monoclinic BaSeTe (Cc) by GLLB-SC (remark: doubtful) -> hole conductivity effective mass (directional harmonic mean) 1.205 m_0
omeiite (OsAs2) (Pnnm), +1.5% biaxial strain in the (010) plane by GGA-PBEsol -> hole conductivity effective mass (directional harmonic mean) 1.197 m_0, strain energy E_s 9.257 meV/atom, ⟨σ_∥⟩ (tension positive) 5.734 GPa
orthorhombic In2PAs (Pmn2_1) by SCAN -> hole conductivity effective mass (directional harmonic mean) 0.092 m_0
monoclinic SrCaCd4As4 (C2/m) by BLYP (remark: doubtful: the gap is so narrow that the bands may be inverted) -> hole conductivity effective mass (directional harmonic mean) 0.068 m_0
hexagonal Zn3HgTe4 (P6_3mc) by GGA-PBEsol -> hole conductivity effective mass (directional harmonic mean) 0.148 m_0, Voigt–Reuss–Hill shear modulus 20.60 GPa, E_VRH 54.01 GPa, elastic stiffness c11 76.39 GPa, elastic stiffness c12 36.60 GPa
tetragonal Y3Si6N11 (P4bm), +1.5% biaxial strain in the (001) plane by GFN1-xTB (tight binding) (remark: doubtful) -> hole conductivity effective mass (directional harmonic mean) 4.180 m_0
B3NP2 (Imm2), +3% biaxial strain in the (100) plane by GLLB-SC -> hole conductivity effective mass (directional harmonic mean) 0.306 m_0
monoclinic Zn2SO (Cm), +4.5% shear strain between [001] and [100] by GGA-PBE -> hole conductivity effective mass (directional harmonic mean) 0.479 m_0
orthorhombic HfTi3O8 (C222) by GFN1-xTB (tight binding) (remark: doubtful) -> hole conductivity effective mass (directional harmonic mean) 3.734 m_0
orthorhombic Mg3VN3 (Cmcm) by GGA-PBEsol (remark: doubtful) -> hole conductivity effective mass (directional harmonic mean) 0.210 m_0
moissanite-6H (carborundum), +1% uniaxial strain along [11-20], other dimensions held by GFN1-xTB (tight binding) -> hole conductivity effective mass (directional harmonic mean) 0.892 m_0, strain energy E_s 1.392 meV/atom, uniaxial stress (+ tensile, − compressive) 3.912 GPa [observed: unstrained SiC (6H, P63mc): hole mass = 1 m_e]
monoclinic Ge2N2O (Cc), +1% uniaxial strain along [010], other dimensions held by optB86b-vdW -> hole conductivity effective mass (directional harmonic mean) 1.868 m_0